Simulation summary

We ran HSE06@PBE on a 2D sheet of hexagonal MoSeTe (P6_3mc) (3 layers thick) (remark: doubtful: the step to a band edge, which was taken from another method's bands, may not hold here) and found that its electron affinity (EA) is 4.93 eV.
We ran DFT (PBE) on the hexagonal cadmium telluride (11-20) surface (7.0 Å thick film) and found that its electron affinity (EA) is 3.73 eV. In the lab, CdTe (F-43m) shows an electron affinity of 4.5 eV (300 K).
We ran r2SCAN+rVV10 on a 2D sheet of rhombohedral BiSbTe3 (R3m) (2 layers thick) (remark: doubtful) and found that its electron affinity (EA) is 4.42 eV.
We ran PBEsol+D3 on the trigonal In2BAs3 (11-20) surface (P3m1) (8.0 Å thick film) and found that its electron affinity (EA) is 4.08 eV.
We ran HSE06@PBE on the t-zirconium dioxide (100) surface (9.0 Å thick film) and found that its electron affinity (EA) is 1.38 eV. In experiments on ZrO2 (phase not stated), the electron affinity is 2.4 eV.
When the tetragonal Sc2AlN3 (001) surface (I4/mmm) (13.1 Å thick film) is calculated with PW91, the electron affinity (EA) is 2.94 eV.
We ran DFT (PBE) on the rhombohedral LiCrSSe (11-20) surface (R3m) (7.2 Å thick film) and found that its electron affinity (EA) is 4.56 eV.
When the α-cristobalite-like carbon dioxide (001) surface (P4_12_12) (16.9 Å thick film) is calculated with r2SCAN+D3(BJ), the electron affinity (EA) is 3.12 eV.
We ran HSE06@PBE on the monoclinic Pb2Bi2Te5 (010) surface (Cm) (12.7 Å thick film) and found that its electron affinity (EA) is 3.75 eV.
We ran HSE06@PBE on a 2D sheet of trigonal GeBrI (P3m1) (2 layers thick) (remark: doubtful) and found that its electron affinity (EA) is 3.34 eV.
We ran DFT (PBEsol) on a 2D sheet of Bi4Sb2Se6Te3 and found that its electron affinity (EA) is 4.92 eV.
When a sheet of Bi2AsSb3Se4Te5 is calculated with DFT-LDA (remark: doubtful), the electron affinity (EA) is 4.66 eV.
When the monoclinic Cd2P3I (001) surface (C2/c) (11.1 Å thick film) is calculated with DFT (PBEsol), the electron affinity (EA) is 4.90 eV.
When the monoclinic lithium niobate (001) surface (C2/c) (4.9 Å thick film) is calculated with r2SCAN meta-GGA, the electron affinity (EA) is 3.13 eV. When LiNbO3 (R3c) is measured, the electron affinity is 1.5 eV.
We ran revTPSS on the orthorhombic ordered Ba0.5Sr0.5FCl (110) surface (Imma) (8.6 Å thick film) and found that its electron affinity (EA) is 1.09 eV.
When a 2D sheet of rhombohedral GaAlO3 (R3m) (layer count 1) is calculated with rev-vdW-DF2 (remark: doubtful), the electron affinity (EA) is 7.12 eV.